Compound & Space group & Case & Method & Result \\
\hline
ZrBaTe$_6$ & Amm2 & - & PBE+D3(BJ) & V/N 30 Å³ per atom \\
ZnCdMg$_4$O$_6$ & P2/m & at 4 GPa & GGA-PBEsol & lowest optical phonon frequency at Γ (imaginary shown as negative) 118.7 cm⁻¹; orientationally averaged electronic relative permittivity ε$_r$,∞ 3.884; isotropically averaged refractive index n(λ → ∞) 1.971 \\
AlB3N3P & Cm & - & PBE+D3(BJ) & E$_f$ -0.6 eV per atom \\
Eu$_2$GeS$_4$ & P2$_1$ & - & PBE+U & magnetic moment 2.0 μB/atom \\